DFT results

According to GGA-PBEsol, Ag3AsS3Te in R3m has an electron effective mass of 0.79 m_0.